Q: What does SG4 give for zinc on the cobalt site in trigonal CoZr₆Si₂ [No. 157] (1-in-6 replacement)?
A: The density of states within about 0.4 eV of the Fermi level is 1.032 states/eV per atom.

Q: What does LDA give for tetragonal In₄IrCu [No. 123]?
A: The density of states within about 0.4 eV of the Fermi level is 0.405 states/eV per atom.

Q: What does PBEsol give for S substituting for O in CuO [P42/mmc] (1 in 16) (remark: doubtful: a missing or small moment may come from starting with too little spin, or none)?
A: The density of states within about 0.4 eV of the Fermi level is 0.547 states/eV per atom.

Task: estimate the optPBE-vdW result for neutral antisite uranium on the antimony sublattice in rock-salt uranium antimonide (32-atom supercell).
Answer: density of states within about 0.4 eV of the Fermi level 2.777 states/eV per atom, spin polarisation near the Fermi level 71.48 %, net spin moment of the cell 33.8 μB and largest spin moment on one atom 2.358 μB